First-principles data

Q: What does MACE-MPA-0 (machine-learned potential) give for GaAlZnCu4Mn (space group #123) (remark: without LO-TO splitting)?
A: The highest zone-center phonon frequency is 279 cm-1.